| compound | space group | functional | remark | density of states within about 0.2 eV of the Fermi level [states/eV per atom] |
|---|---|---|---|---|
| IrRh$_{6}$Zn | P4/mmm, tetragonal | HSE | doubtful: the average over energy may be far from the value at the Fermi level itself, and can even change the other way | 0.574 |